LAK with a full core hole on r²SCAN geometries gives a random O atom in a-InGaZnO (In:Ga:Zn = 1:4:1) (pristine) (remark: such values missed their lab check; a learned potential made the glass) an O K-edge onset (σ = 0.25 Mb, 1 eV broadening, calibrated to expt. ZnO peak, avg. of 64 sites) of 532.43 eV, a minimum O K-edge absorption onset over 64 sites (cross-section threshold 0.25 Mb, 1 eV broadening, calibrated to the measured ZnO peak) of 531.34 eV, a 64-site maximum of the O K-shell photoabsorption threshold Eth (0.25 Mb crossing, 1 eV smearing, calibrated to the experimental ZnO peak position) of 533.23 eV, a standard deviation (1σ) of the O K-edge absorption onset over 64 sites of 0.41 eV, a mean O K-edge absorption threshold energy over the 12 sites coordinated to 2 Ga and 1 Zn (defined at 0.25 Mb, 1 eV broadening, energy axis calibrated on the measured ZnO peak) of 532.51 eV and a mean O K-edge NEXAFS onset of the 14 sites having 3 Ga as bonded neighbours (threshold of 0.25 Mb, spectra broadened by 1 eV and calibrated to the experimental peak of ZnO) of 532.67 eV.